otherwise clean Ge(001)-2×1, reaction In(CH3)2* → InCH3* + CH3* (decomposition of an adsorbed fragment; the group's CH3 moves to a surface Ge atom that is three or more bonds from its site, and its In atom bonds to a surface Ge atom that is two bonds from its site) at the two atoms of one dimer (Ge-In(CH3)2 and Ge-CH3), 2.56 nm² cell | r²SCAN+rVV10 (remark: the reference surface relaxed to a lower form) | d(C–Ge) at the TS (bond formed) 2.61 Å | d(In–Ge) at the TS (bond formed) 4.16 Å | TS bond length of the In–C bond that is cleaved 2.29 Å | lower bound on ν_imag at the transition state 159 1/cm